Calculated properties

Within DFT-r2SCAN, rutile VO$_{2}$ is found to have a density of electronic states g(E) within roughly 0.2 eV on either side of the Fermi level of 0.459 states/eV per atom, a near-E$_{F}$ spin polarization of 100 % and a maximum local spin moment of 1.118 Bohr magnetons. Within DFT (LDA), Au$_{7}$Al$_{3}$ (C2/m, monoclinic) (remark: doubtful: it includes the strain energy of another functional's geometry) is found to have a formation enthalpy of -0.29 eV atom⁻¹. Within PBEsol+U, K6Fe2O5 (Cm) (-0.8% uniaxial strain along [001]) (remark: doubtful: the result may owe much to the strain of another method's geometry) is found to have a maximum local spin moment of 3.582 Bohr magnetons. Within DFT-r2SCAN, CoAl$_{2}$SO$_{8}$ (Cmmm, orthorhombic) is found to have a maximum local spin moment of 0.765 Bohr magnetons. Y$_{2}$FeAu (P4/mmm, tetragonal) ((001) in-plane biaxial strain of +0.75%) was studied in DFT-r2SCAN (remark: doubtful), where its cell volume per atom equals 22.2 Å3/atom. cyclohexasulfur (S) (at 1 GPa) was studied in DD-r2SCANH, where its calculated minimum direct energy gap equals 3.702 eV. Within DFT-r2SCAN, Cs2TlGaCl6 (P4/mmm) is found to have a cell volume per atom of 31.4 Å3/atom. Within WC, CoPtAl$_{2}$ (P2$_{1}$, monoclinic) is found to have a magnetization M of 0.13 μB per atom.